Simulation summary

N2H4 adsorbed on bare Rh(111), coverage 1.01 per nm², intact
functional: RPBE
d_min(N_ads-Rh_surf): 2.19 Å